## atomic chlorine (one atom) on freestanding 1L 1H-MoS₂ with one vacancy in the top S sublayer
transition-state theory on rev-vdW-DF2 on r2SCAN+rVV10 geometries results
remark: not checked against measurements; bonds of the sheet break open; new bonds form within the sheet; the guest pulls one of the sheet's atoms from its place; the atom probably desorbs more easily than it passes; rough, by a factor of ten or more; no tunnelling
log10(k / s⁻¹) for passage through the sheet from the landing site on approach from above, 25 °C: -96.8
log10(k / s⁻¹) for passage through the sheet from the landing site on approach from above, 400 °C: -35.9